{"compound": "reaction CrOCl(g) + e⁻ → CrCl⁺(g) + O⁻(g) + e⁻", "method": "PBE0-D3(BJ)//ωB97X-D3(BJ)", "remark": "not checked against measurements", "0 K thermochemical threshold energy [eV]": 11.59}
{"compound": "gas-phase electron–AsHBr collision process yielding the AsBr⁺ fragment ion, a neutral H atom and 2 free electrons", "method": "r2SCAN-D4//ωB97X-D3(BJ)", "remark": "not checked against measurements", "0 K thermochemical threshold energy [eV]": 11.56}
{"compound": "IrOI + O⁻ channel of DEA to gaseous IrO₂I", "method": "r2SCAN-D4//ωB97X-D3(BJ)", "remark": "not checked against measurements; includes a large, rough spin-orbit shift; a ground state's spin is unsure", "0 K thermochemical threshold energy [eV]": 4.05}
{"compound": "gas-phase electron-impact dissociative ionization Ni(N₂) + e⁻ → Ni⁺ + N₂ + 2e⁻", "method": "PBE0-D3(BJ)//ωB97X-D3(BJ)", "remark": "not checked against measurements", "0 K thermochemical threshold energy [eV]": 8.12}
{"compound": "MoF₄ + H⁻ channel of DEA to gaseous MoHF₄", "method": "r2SCAN-D4//ωB97X-D3(BJ)", "remark": "not checked against measurements", "0 K thermochemical threshold energy [eV]": 1.25}
{"compound": "the gas-phase dissociative ionization e⁻ + Si2H3 → SiH2 + SiH⁺ + 2 e⁻", "system": "parent molecule: disilenyl radical", "method": "ωB97M-V//ωB97X-D3(BJ)", "remark": "not checked against measurements", "0 K thermochemical threshold energy [eV]": 10.07}
{"compound": "the gas-phase dissociative electron attachment e⁻ + MoF3Cl3 → MoF2Cl3⁻ + F", "method": "r2SCAN-D4//ωB97X-D3(BJ)", "remark": "not checked against measurements", "0 K thermochemical threshold energy [eV]": -0.14}
{"compound": "gas-phase dissociative electron attachment e⁻ + HfF4(SMe2) → HfF4⁻ + Me2S", "method": "ωB97M-V//ωB97X-D3(BJ)", "remark": "not checked against measurements", "0 K thermochemical threshold energy [eV]": 0.39}